crystal & symmetry & system & measured & theory & ionization potential [eV] \\
\hline
Ca2Nb2O7 & C2/m, #12 & (110) surface, film thickness 5.5 Å & - & r2SCAN & 7.2 \\
BaZnSe2 & Pnma, #62 & (001) surface, film thickness 15.2 Å & - & r2SCAN & 5.1 \\
NaAuC2 & P4/mmm, #123 & (110) surface, film thickness 5.3 Å & - & PBEsol & 5.5 \\
ZnTe & P6422, #181 & (11-20) surface, film thickness 7.1 Å & ZnTe (phase not stated): ionisation energy 5.76 eV (photothreshold) & PBEsol & 4.7 \\
Rb2CdCl2Br2 & I4/mmm, #139 & (001) surface, film thickness 8.4 Å & - & BEEF-vdW & 6.2 \\
Mg3S2Se & Immm, #71 & (010) surface, film thickness 10.6 Å & - & HSE06 & 5.7 \\
LiSrBi & P4/nmm, #129 & (100) surface, film thickness 9.6 Å & - & PBEsol+D3(BJ) & 3.3 \\
LaSeO3F & P-1, #2 & (010) surface, film thickness 13.4 Å & - & r2SCAN+D3(BJ)-ATM & 5.6 \\
TiSnS4 & Imma, #74 & (110) surface, film thickness 7.5 Å & - & revTPSS & 6.2 \\
Y2CF2 & - & film with its surfaces parallel to the (11-20) planes, slab thickness of about 7 Å, surface indexed in the ordered cell & - & N12 & 2.7 \\
Mg2Zn3Se2Te3 & R3m, #160 & (11-20) surface, film thickness 6.4 Å & - & HSE06 & 6.0 \\
Cs2KI3 & P-3m1, #164 & (11-20) surface, film thickness 10.5 Å & - & r2SCAN & 5.5 \\
CsLiPbSe2 & - & film with its surfaces parallel to the (001) planes, thickness ≈ 10 Å, indices referred to the ordered cell, Tl substituted for the outermost Cs & - & mTASK & 4.6 \\
Ge2STe & P21/m, #11 & (100) surface, film thickness 17.3 Å & - & LDA & 4.7 \\
Pb4CdTe5 & C2/m & (100) surface, 11.6 Å film & - & vdW-DF & 4.4 \\
InAlS2 & I4/mcm, #140 & (100) surface, film thickness 3.9 Å & - & PBEsol & 5.5 \\